DFT results

When MnLiO₂ [Pmmn, #59] is calculated with HSE06, the computed least direct gap is 3.56 eV, the density is 4.25 g/cm³ and the energy above competing phases is -46 meV/atom. Experiment gives MnLiO2 (Pmmn) a density of 4.2 g/cm³ (orthorhombic).
We ran r2SCAN+U on HfV2O5 [P21/c] and found that its volume is 10.7 Å³/atom.